First-principles data

- α-cristobalite SiO₂ (101) with silanol number αOH = 4.9 nm⁻² (single silanols), N atom (in C16H36MgN4; bonded to H and 2 C; donating an H bond to O; one of 2 alike) of reacted bis(N,N'-diisopropylacetamidinato)magnesium (turned into C16H36MgN4 (with H2 from the slab, on O)), at a coverage of 0.61/nm²: r²SCAN+rVV10 (remark: other products may be lower) bond length N-H 1.04 Å, shortest bond length N-C 1.34 Å, longest bond length N-C 1.46 Å, hydrogen-bond length from H to its acceptor (donated to O) 1.63 Å, height above the adsorbate-free surface's top heavy atom 2.1 Å
- otherwise H-covered Si(001)-2×1, with its top three layers of Ge, reaction Cl* + H* → HCl(g) (recombinative desorption) at the two atoms of one dimer (Ge-Cl and Ge-H), 2.36 nm² cell: transition-state theory on HSE06-D3(BJ)//r²SCAN+rVV10 (remark: r2SCAN+rVV10 missed its lab check on barriers; the products lie above the transition state) log10 of the rate constant of crossing the barrier in s⁻¹ (400 °C) 0.0, log10 of the rate constant of crossing the barrier in s⁻¹ (600 °C) 3.0, log10 of the rate constant of crossing the barrier in s⁻¹ (800 °C) 4.9, log10 of the rate constant of crossing the barrier in s⁻¹ (1000 °C) 6.2
- cubic scandium trialuminide [Pm-3m], C trapped at a vacancy of Sc, carbon with 4 Al and 1 Sc in its coordination shell: r²SCAN+rVV10 on rescaled r²SCAN geometries (remark: not checked against measurements; a site further from the vacancy may bind it more) binding energy of interstitial C to the vacancy (positive if they attract, without zero-point energy) -0.14 eV, binding energy of interstitial C to the vacancy (positive if they attract, with zero-point energy from r2SCAN) -0.14 eV
- O vacancy in a stack of amorphous HfO₂ sandwiched between W(110) electrodes, with an excess of 6.2 O per nm², N = 8.8×10¹³ cm⁻², a-HfO₂ site coordinated to 4 Hf, 3.6 Å from the electrode's outermost plane at interface 2: HSE06 hybrid DFT (remark: one site in one model) number of Bader electrons that the electrode gains from the defect -0.03, shortest distance across the vacancy, Hf-Hf 3.27 Å
- dissociation of adsorbed CHCHC into CHCC* and H* on Al-terminated Al₃Ti(110): rev-vdW-DF2 (remark: this method missed its lab check; the surface itself rearranges; the saddle is mainly another motion than the bond's breaking) activation barrier from the adsorbed reactant 1.20 eV
- amorphous In-Zn-O with In:Zn = 1:5, O vacancy (charge +1; the missing O was bonded to 1 In and 3 Zn; nearest metals Zn at 1.3 Å, Zn at 1.7 Å, Zn at 2.3 Å, In at 2.6 Å and Zn at 3.3 Å): r2SCAN meta-GGA (remark: not checked against measurements; a learned potential made the glass; it may ionize in a larger cell; this form is never the stable one in HSE06) standard deviation of the whole ESR pattern from In, Ga and H hyperfine splittings 10.7 mT, standard deviation of the whole ESR pattern from In, Ga and H hyperfine splittings (without the nucleus that adds most) 4.1 mT, participation ratio of the spin (as a share of a cell of about 150 atoms) 0.079
- cubic ruthenium aluminide [Pm-3m], free-standing 2.95 nm thick (110) film, 14 atomic layers thick, top surface covered by an ordered nitrogen overlayer at 7.9 atoms nm⁻², T = 300 K, current ∥ [001]: PBEsol on rescaled r²SCAN geometries (remark: not checked against measurements; functionals differ widely on its moments) ballistic conductance per width (Fermi level shifted by -0.2 eV) 43.5 G₀/nm, ballistic conductance per width (Fermi level shifted by -0.1 eV) 44.2 G₀/nm, ballistic conductance per width (Fermi level shifted by +0.1 eV) 38.0 G₀/nm, ballistic conductance per width (Fermi level shifted by +0.2 eV) 34.5 G₀/nm
- Si-terminated (112) slab of tetragonal MoSi₂ with Sb substituted at one Si site 2.5 Å below the surface: rev-vdW-DF2 height of Sb above the clean surface's top atoms -2.36 Å, displacement of Sb from the lattice site 0.12 Å, distance from Sb to the nearest Mo 2.66 Å, distance from Sb to the nearest Si 2.70 Å, Bader charge of Sb 0.04 e, largest displacement of a host atom 0.60 Å